Computed values

Calculations on a Si atom (bonded to 4 F) of gaseous silicon tetrafluoride (SiF4) (free molecule) with r²SCAN+rVV10 yield a bond length d(Si-F) of 1.56 Å.

Calculations on Gd/Ta co-substituted Pca2₁ ZrO2 (Gd on 3.12% of cation sites, Ta on 3.12% of cation sites) (zero stress, single Zr30GdTaO64 SQS, homogeneous polarization switching via the tetragonal phase) with r²SCAN+rVV10 (remark: this method missed its lab check; real films switch at far lower fields) yield an Ec (intrinsic, max. path slope, forward) of 10.1 MV/cm and an intrinsic coercive field from the maximum slope of the switching path, backward of 10.3 MV/cm.